r2SCAN+U+rVV10 run on TiLi2KCl6 in P-1, no. 2 finished: magnitude of CQ(Li) = 0.010 MHz, frequency of the uppermost Li NQR line = 0.005 MHz, principal EFG component Vzz at the Ti site = 9.01 ×10²¹ V/m², ηQ(Ti) = 0.11, magnitude of CQ(Ti) = 53.8 MHz, frequency of the uppermost Ti NQR line = 11.5 MHz
r2SCAN meta-GGA run on Y2VRu3 in Cmmm finished: optical absorption per unit volume of a small spherical particle in water between 400 and 700 nm = 11 μm²/μm³, optical absorption per unit volume of a small spherical particle in water between 700 and 1350 nm = 3.3 μm²/μm³
r2SCAN+rVV10 run on AgTl2BrCl3 in Amm2, no. 38 finished: Bader volume averaged over Tl sites = 29.9 Å³, Bader volume averaged over Ag sites = 21.8 Å³, Bader volume averaged over Br sites = 35.0 Å³, Bader volume averaged over Cl sites = 29.6 Å³
r2SCAN with spin–orbit coupling run on Pb2UO11Te3 in P2_1/c, no. 14 finished: spin-orbit-induced spin splitting in the valence band = 0.00 meV, valence-band spin-splitting coefficient α = 0.00 eV Å, spin splitting of the conduction band = 0.00 meV, spin-splitting parameter α of the conduction band = 0.00 eV Å
r2SCAN meta-GGA run on Ta2VFe3 in P63/mmc finished: second-order elastic constant C11 = 371 GPa, second-order elastic constant C12 = 139 GPa, second-order elastic constant C13 = 117 GPa, second-order elastic constant C33 = 359 GPa, second-order elastic constant C44 = 86.1 GPa
r2SCAN meta-GGA run on TaInF6 in R-3m, no. 166 finished: average Bader charge of In = 1.00 e, average Bader charge of Ta = 3.28 e, average Bader charge of F = -0.71 e
r2SCAN meta-GGA run on Al3DySrO7 in Cmm2, no. 35 finished: E(VB) − E(VB−1) = 0.03 eV
r2SCAN meta-GGA run on Sr2Au5Si3 in Ibam finished: bare conduction-electron plasma energy Ep = 3.38 eV, minimum unscreened plasma energy over polarizations = 3.19 eV, lowest plasmon energy = 12.62 eV, plasmonic quality factor −ε1/ε2 at 633 nm = 0.50, solar absorptance at zero transmittance = 35 %, light transmittance τv of a 10 nm layer = 30 %
r2SCAN+rVV10 run on YLaSbTe in R3m, no. 160 finished: real relative permittivity (n² − k²) at 633 nm = 7.3, imaginary part of the relative permittivity at 633 nm = 4.7
r2SCAN meta-GGA run on Cu4Zn3 in I4/mmm finished: reflectivity for light of wavelength 450 nm = 37 %, reflectivity for light of wavelength 550 nm = 77 %, reflectivity for light of wavelength 633 nm = 90 %, reflectivity for light of wavelength 650 nm = 91 %
r2SCAN meta-GGA run on Rh3TaTi2 in P2/m, no. 10 finished: magnitude of CQ(Ta) = 386 MHz, frequency of the uppermost Ta NQR line = 82.7 MHz
r2SCAN meta-GGA run on Co5CuSe8 in F-43m, no. 216 finished: Bader volume averaged over Cu sites = 14.8 Å³, Bader volume averaged over Co sites = 11.0 Å³, Bader volume averaged over Se sites = 22.2 Å³
r2SCAN meta-GGA run on Ce3CBi in Pm-3m finished: interband imaginary permittivity ε″ at 0.5 eV = 27, interband imaginary permittivity ε″ at 0.75 eV = 37, interband imaginary permittivity ε″ at 1 eV = 27, interband imaginary permittivity ε″ at 1.25 eV = 15, interband imaginary permittivity ε″ at 1.5 eV = 10, interband imaginary permittivity ε″ at 2 eV = 8.3
r2SCAN meta-GGA run on TmVO4 in I41/amd finished: closest V–O contact distance = 1.70 angstrom, closest Tm–O contact distance = 2.25 angstrom
r2SCAN meta-GGA run on Sr(NO2)2·H2O in P2_1, no. 4 finished: computed minimum direct band gap = 2.73 eV
r2SCAN with spin–orbit coupling run on WCu6SiS8 in P6_3mc, no. 186 finished: spin-orbit-induced spin splitting in the valence band = 0.00 meV, valence-band spin-splitting coefficient α = 0.09 eV Å, spin splitting of the conduction band = 36 meV
r2SCAN meta-GGA run on Sn4AlMg3Ba2 in P-4m2, no. 115 finished: B0 = 42 GPa
r2SCAN meta-GGA run on NiPt9Cu2 in P4/mmm finished: magnitude of ms(Ni) with SOC = 1.01 μ_B
r2SCAN meta-GGA run on WH (tungsten monohydride) in P6_3/mmc, no. 194 finished: reflectivity for light of wavelength 450 nm = 49 %, reflectivity for light of wavelength 550 nm = 47 %, reflectivity for light of wavelength 633 nm = 47 %, reflectivity for light of wavelength 650 nm = 47 %
r2SCAN meta-GGA run on NiLa4Ge2 in P2_1/m, no. 11 finished: Bader volume averaged over La sites = 26.7 Å³, Bader volume averaged over Ni sites = 22.1 Å³, Bader volume averaged over Ge sites = 34.1 Å³
r2SCAN meta-GGA run on MnRuAs in P-62m finished: mean imaginary part of the interband dielectric function from 800 to 2500 nm = 22
r2SCAN meta-GGA run on Cs2NaN3H6 in P4_2/m, no. 84 finished: number of electrons in occupied 5p states per Cs atom = 6.0, cesium 5p band centre (filled states only, valence band top at zero) = -8.21 eV, number of electrons in occupied 2p states per N atom = 4.5, nitrogen 2p band centre (filled states only, valence band top at zero) = -2.49 eV, number of electrons in occupied 1s states per H atom = 0.4, hydrogen 1s band centre (filled states only, valence band top at zero) = -5.68 eV
r2SCAN+rVV10 run on NiCsPS4 in I4/mcm, no. 140 finished: average Bader charge of Cs = 0.84 e, average Bader charge of Ni = 0.59 e, average Bader charge of P = 1.56 e, average Bader charge of S = -0.75 e
r2SCAN meta-GGA run on ZnNi13Ge8 in P3_121, no. 152 finished: Bader volume averaged over Ni sites = 11.0 Å³, Bader volume averaged over Zn sites = 10.7 Å³, Bader volume averaged over Ge sites = 13.9 Å³
r2SCAN+U run on NiCa4O6 in R-3c, no. 167 finished: electron effective mass mn* (density of states) = 5.0 m₀, conduction band effective density of states Nc at 300 K = 2.8e+20 per cm³, energy difference between the first and second conduction bands = 0.00 eV, effective hole mass = 8.2 m₀, valence-band density-of-states effective mass = 12 m₀, effective density of states at the valence band edge at 300 K = 1.1e+21 per cm³
r2SCAN+rVV10 run on C8H12CoN2O4S in Pmc2_1, no. 26 finished: b-axis electron effective mass = 16 m₀, me* along c = 40 m₀
r2SCAN meta-GGA run on BaRuOF4 in Pbcm finished: number of electrons in occupied 5p states per Ba atom = 5.9, barium 5p band centre (filled states only, valence band top at zero) = -11.79 eV, number of electrons in occupied 4d states per Ru atom = 5.8, ruthenium 4d band centre (filled states only, valence band top at zero) = -3.67 eV, number of electrons in occupied 2p states per O atom = 4.8, oxygen 2p band centre (filled states only, valence band top at zero) = -4.77 eV
r2SCAN with spin–orbit coupling run on Cs2Pb2Br5F in Amm2 finished: electronic band gap at the r2SCAN+SOC level = 1.41 eV
r2SCAN meta-GGA run on Eu2AmTaO6 in P21/c finished: average Bader charge of Eu = 1.69 e, average Bader charge of Am = 1.87 e, average Bader charge of Ta = 2.96 e, average Bader charge of O = -1.37 e
r2SCAN meta-GGA run on Nb12Sn3Bi in Pmmm finished: worst-axis resistivity scaling figure of merit ρ0 × λ = 15.3 ×10⁻¹⁶ Ω m²
r2SCAN+rVV10 run on La7SbSe5 in Cmcm finished: principal EFG component Vzz at the Sb site = -9.22 ×10²¹ V/m², ηQ(Sb) = 0.89, magnitude of CQ(Sb) = 121 MHz, frequency of the uppermost Sb NQR line = 32.6 MHz
r2SCAN meta-GGA run on NbLiRbF6 in P-31c, no. 163 finished: electron mass m* in the basal (ab) plane = 32 m₀